Calculated properties

formula	space group	theory	result
Ce2RbSe6	Immm, No. 71	r²SCAN+rVV10	average Bader volume of Rb 28.1 Å^3; average Bader volume of Ce 19.4 Å^3; average Bader volume of Se 32.6 Å^3
CuAgZn3	Pnma	r²SCAN	average Bader volume of Cu 13.2 Å^3; average Bader volume of Ag 17.4 Å^3; average Bader volume of Zn 13.2 Å^3
Zr4CSb2As	P-3m1	r²SCAN	average Bader volume of Zr 14.6 Å^3; average Bader volume of C 17.5 Å^3; average Bader volume of Sb 30.5 Å^3; average Bader volume of As 24.7 Å^3
Ca6Sr5Ba	Immm, No. 71	r²SCAN	average Bader volume of Ba 45.4 Å^3; average Bader volume of Sr 36.0 Å^3; average Bader volume of Ca 63.2 Å^3
Ga3Ir4La2Sb	P-4m2, No. 115	r²SCAN	average Bader volume of La 20.8 Å^3; average Bader volume of Ir 23.7 Å^3; average Bader volume of Ga 13.5 Å^3; average Bader volume of Sb 19.6 Å^3
ZnCo5	P-62m, No. 189	r²SCAN	average Bader volume of Co 11.1 Å^3; average Bader volume of Zn 10.9 Å^3
platinum(IV) oxide	R-3m, No. 166	r²SCAN+rVV10	average Bader volume of Pt 13.1 Å^3; average Bader volume of O 11.2 Å^3
Ni6HfSc5	Immm, No. 71	r²SCAN	average Bader volume of Sc 10.9 Å^3; average Bader volume of Hf 14.2 Å^3; average Bader volume of Ni 19.9 Å^3
Zn4CrMg	F-43m, No. 216	r²SCAN	average Bader volume of Mg 6.1 Å^3; average Bader volume of Cr 16.5 Å^3; average Bader volume of Zn 17.1 Å^3
MgCu2P4	Fddd	r²SCAN	average Bader volume of Mg 6.9 Å^3; average Bader volume of Cu 13.8 Å^3; average Bader volume of P 20.4 Å^3
TmNiGa2	Cmcm	r²SCAN	average Bader volume of Tm 15.3 Å^3; average Bader volume of Ni 15.7 Å^3; average Bader volume of Ga 17.4 Å^3
Sn4V6YGe2	P6/mmm, No. 191	r²SCAN	average Bader volume of Y 15.1 Å^3; average Bader volume of V 12.7 Å^3; average Bader volume of Sn 23.6 Å^3; average Bader volume of Ge 21.5 Å^3